Calculations on Ag on Si's site in β-Si3N4 in P63/m (charge 0, spin 3/2, about Cs symmetry, nucleus: N with 2 Si at 1.73 Å and 1 Ag at 1.97 Å, with the most spin) with r2SCAN on HSE06 geometries yield a quadrupole coupling eQVzz/h of ¹⁴N of -0.96 MHz and a net spin on the atom (in its Voronoi cell) of 0.702 electrons.
Calculations on Zn on Al's site next to Zr on Al's site in wurtzite AlN in P63mc (charge -1, spin 1/2, about Cs symmetry, nucleus: N with 3 Al at 1.86 to 1.87 Å and 1 Zr at 2.26 Å, 2.26 Å from the atom with the most spin) with r2SCAN on HSE06 geometries yield a quadrupole coupling eQVzz/h of ¹⁴N of 0.30 MHz and a net spin on the atom (in its Voronoi cell) of 0.050 electrons.
With r2SCAN on HSE06 geometries, we obtain for the Be_B–V_B complex in hexagonal BN (at the measured lattice, charge -1, spin 1/2, about C1 symmetry, nucleus: N with 3 B at 1.43 to 1.45 Å, 2.36 Å from the atom with the most spin) a quadrupole coupling eQVzz/h of ¹⁴N of 0.35 MHz and a net spin on the atom (in its Voronoi cell) of 0.047 electrons.
With r2SCAN on HSE06 geometries, we obtain for Mn on Ga's site in wurtzite GaN in P63mc (charge +1, spin 3/2, about Cs symmetry, nucleus: N with 1 Mn at 1.88 Å and 3 Ga at 2.00 to 2.01 Å, 1.88 Å from the atom with the most spin) a quadrupole coupling eQVzz/h of ¹⁴N of 1.12 MHz and a net spin on the atom (in its Voronoi cell) of -0.042 electrons.